[PBEsol+D3] copper aluminum disulfide [P4₂/m]: electron effective mass = 0.57 m_e [observed: CuAlS2 (I-42d): electron mass 0.12 m_e (single crystal, exciton reflectivity analysis)]
[PET-OMat-S (machine-learned potential)] MgHf₄C₂As [P-6m2]: volume = 17.1 Å³/atom